First-principles data

Crystal & Case & Functional & Remark & Initial-state oxygen 1s core-electron binding energy minus its mean value in the film without defects [eV] & Change in the atom's initial-state O 1s binding energy on introducing the defect [eV] \\
\hline
amorphous InGaZnO4 with a low mass density of 4.75 g cm⁻³ & O atom (bonded to 1 In, 1 Ga and 2 Zn; 2.62 Å from the defect) at an O vacancy holding one H (charge -1; as H on metal; the missing O was bonded to 1 In, 1 Ga and 1 Zn; nearest metals In at 1.7 Å, Zn at 1.8 Å, Ga at 2.3 Å, In at 3.7 Å and In at 4.2 Å) & r2SCAN & not checked against measurements; a learned potential made the glass; metals trap two of the electrons, and in HSE06 such forms are almost never as stable as charge +1; without the cell's charged background, about 0.2 eV higher per unit of positive charge; with the core hole its sign may differ & -0.13 & 0.20 \\